Simulation summary

formula  space group  theory  density of states within about 0.4 eV of the Fermi level [states/eV per atom]
Cd2 Ga3 Li1 Sc6  Immm, #71  vdW-DF2  0.784
As1 Cu1 V1  P4/nmm, #129  LAK  0.541